Calculated properties

tetragonal Ga$_{2}$AlPAs$_{2}$ [No. 119] by DFT (PBEsol) => formation energy -0.4 eV per atom